First-principles data

DFT (r2SCAN) run on La4 N1 S3 [No. 65] finished: ε″ (interband, 0.5 eV) = 69, ε″ (interband, 0.75 eV) = 38, ε″ (interband, 1 eV) = 14, ε″ (interband, 1.25 eV) = 6.8, ε″ (interband, 1.5 eV) = 3.9, ε″ (interband, 2 eV) = 1.5
r²SCAN+rVV10 run on FeNb4S8 [C2/m] finished: DOS at EF = 0.39 per eV per atom